{"compound": "a-InGaZnO4 (cooling rate 270 K/ps)", "system": "In atom (with a share of the trapped electrons; neighbours O at 2.02, 2.09 and 2.29 Å; nearest metal Zn at 2.68 Å; 1.43 Å from the defect) at an O vacancy (charge 0; the missing O was bonded to 1 In and 3 Zn; nearest metals In at 1.4 Å, Zn at 1.7 Å, Zn at 2.1 Å, Zn at 2.4 Å and Ga at 3.7 Å)", "method": "HSE06 ΔSCF on r²SCAN geometries", "remark": "not checked against measurements; a learned potential made the glass", "ΔBE(In 3d) relative to the In mean in the defect-free film [eV]": 0.37}